Simulation summary

According to DFT (PBEsol), Al₄Hf₂C₅ [R-3m] has an enthalpy of formation of -0.43 eV per atom.